Formula	Space group	Case	Functional	Result
TiTaSn	-	(001)-cut slab, t ≈ 7 Å, outermost Sn atoms replaced with Al	HISS	density of states within about 0.2 eV of the Fermi level 1.043 states/eV per atom
ScWCr₄	F4̄3m, #216	neutral Cr antisite on the Sc site (Cr(Sc)), 24-atom supercell	DFT-r2SCAN	density of states within about 0.4 eV of the Fermi level 0.728 states/eV per atom; spin polarisation near the Fermi level 18.24 %; net spin moment of the cell 3.69 μB; largest spin moment on one atom 3.002 μB
Ta₂Nb₂TiC₅	R3m, #160	-	DFT-PBEsol	density of states within about 0.4 eV of the Fermi level 0.325 states/eV per atom
Ti₃Rh	Cmcm, #63	(001) facet, 17.5 Å thick layer	DFT-HSE06	density of states within about 0.2 eV of the Fermi level 0.522 states/eV per atom